First-principles data

- single antimony atom adsorbed on a suspended GaSe monolayer: HSE06 (remark: not checked against measurements) neutral defect formation energy relative to bulk Sb 2.46 eV
- pristine monoclinic ZrO2(-111), surface Zr atom (bonded to 6 O, and to S of the adsorbate; 1.3 Å below the adsorbate-free surface's top heavy atom) beside reacted MeSH (split into CH3S (on Zr) and H (on O)), coverage 0.75 per nm²: r2SCAN ΔSCF on r2SCAN+rVV10 geometries (remark: its lab check passed, but had no case like this; other products may be lower; less sure for a transition metal in a compound) ΔEB(Zr 3d5/2) relative to the substrate line -0.19 eV, initial-state Zr 3d5/2 chemical shift referenced to the substrate signal -0.12 eV, final-state relaxation term in BE(Zr 3d5/2) − BE(substrate Zr 3d5/2) -0.07 eV
- In vacancy near the heterointerface of In0.5Ga0.5As grown pseudomorphically on InP(001), 8.1 Å into the In0.5Ga0.5As from interface 1, at a site bonded to 4 As: TASK (remark: one site in one model; one charge is only metastable; the defect moves or rebonds away from this site; the same calculation in HSE06 missed its lab check) ε(0/-1) − E_VBM, In0.5Ga0.5As -0.16 eV
- a-InZnO (In:Zn = 2:1), In atom (bonded to 4 O at 2.03 to 2.14 Å), defect-free, quenched sample 5: HSE06 on r2SCAN geometries (remark: such values missed their lab check, which had only other elements; a learned potential made the glass; the sign means little, as η is near 1) indium-115 quadrupolar coupling C_Q -407 MHz
- a-GaZnO (Ga:Zn = 2:1), Zn atom (bonded to 4 O; 3.68 Å from the defect) at interstitial H (charge +1; as a hydroxyl; nearest metals Zn at 2.3 Å, Ga at 2.4 Å, Zn at 2.5 Å, Ga at 2.7 Å and Ga at 3.2 Å): HSE06 on r2SCAN geometries (remark: such values missed their lab check; a learned potential made the glass; includes a lasting rearrangement of the glass) QCC C_Q for Zn-67 18.9 MHz
- α-cristobalite SiO2(101) with 4.9 single silanols per nm², band of the O-H stretch of hydrogen-bonded OH bonded to Si (one mode per cell) at the reacting site before the step Ga-O-H* + HfCl4 → Ga-O-HfCl3* + HCl (earlier: GaMe3 binds at O-H and loses Me as CH4, then H2O replaces the grafted group's Me with OH, releasing CH4 (twice)), 1.6 nm² cell: r2SCAN+rVV10 (remark: such values missed their lab check in r2SCAN+rVV10; rough for a hydrogen-bonded group) anharmonicity-corrected wavenumber (Morse model) 3324 1/cm
- interstitial hydrogen close to the interface of o-HfO2(100) with amorphous SiO2, 1.9 Å into the amorphous SiO2 from interface 1, bonded to 1 O at charge +1, bonded to 1 Si at charge -1, Fermi level at the VBM of orthorhombic HfO2, against H2 molecules: HISS (remark: one site in one model; its depth differs with its charge; not checked against measurements) defect formation energy in charge state -1 4.97 eV
- As on Ga's site near the interface of Al2O3 on As-terminated In0.5Ga0.5As(001), 5.4 Å into the In0.5Ga0.5As from interface 2, the lower As-terminated (001) face of In0.5Ga0.5As against Al2O3, at a site bonded to 4 As: HSE06 (remark: one site in one model; one charge is only metastable; not converged with the cell's size; this method missed its lab check) defect level above the In0.5Ga0.5As VBM for a change of charge from -2 to -1 with atoms frozen in the initial-state geometry 0.65 eV, E(q = -1, geometry of q = -2) − E(q = -1, relaxed geometry) 0.01 eV, configuration-coordinate difference ΔQ between the -1 and -2 charge states 12.3 amu^½ Å
- surface reaction Ta(CH3OH)(CH3O)4N* → Ta(CH3O)4N* + CH3OH* on the N termination of ε-phase TaN(10-11): harmonic transition-state theory on rev-vdW-DF2 (remark: this method missed its lab check on barriers; the barrier may be far too high, as the path may not begin at the reactant's lowest pose) log10 of the rate constant of the forward reaction in s⁻¹ at 200 °C 10.2, log10 of the rate constant of the forward reaction in s⁻¹ at 300 °C 10.9, log10 of the rate constant of the forward reaction in s⁻¹ at 400 °C 11.4, log10(k_rev/s⁻¹) at 300 °C, per site at unit coverages -0.3
- amorphous oxide with a metal composition of In:Ga:Zn = 2:1:2, O atom (neighbours Zn at 1.94 Å (which has 4 O), Zn at 1.95 Å (5 O), Zn at 1.96 Å (4 O), Zn at 2.02 Å (4 O)), defect-free, quenched sample 5, 1 eV broadening, energy scale calibrated to ZnO's measured peak: r2SCAN with a full core hole (remark: not checked against measurements; a learned potential made the glass) O K-edge XAS peak cross-section (1st of 2 peaks) 1.32 Mb, maximum cross-section σ_max of O K-edge absorption peak 2 of 2 0.43 Mb
- cubic zinc telluride, Mo substitutional on Zn, with the pure elements as reservoirs: HSE06 (remark: a hybrid suits this metal reservoir poorly; not checked against measurements) formation energy with the Fermi level at midgap 3.17 eV, favoured charge state with the Fermi energy at the middle of the band gap 0.00 e, defect formation energy ΔHD,q (q = +2, EF = EV) 2.14 eV, defect formation energy ΔHD,q (q = +1, EF = EV) 2.36 eV, defect formation energy ΔHD,q (q = -1, EF = EV) 5.19 eV
- amorphous oxide with a metal composition of In:Ga:Zn = 5:1:6, O atom (bonded to 1 In and 3 Zn; 3.59 Å from the defect) at interstitial H (charge +1; as a hydroxyl; nearest metals In at 2.4 Å, Zn at 2.5 Å, In at 2.6 Å, In at 2.7 Å and In at 3.0 Å): r2SCAN (remark: such values missed their lab check; a learned potential made the glass) ¹⁷O quadrupole coupling C_Q (eQV_zz/h) -2.69 MHz, EFG asymmetry parameter η 0.21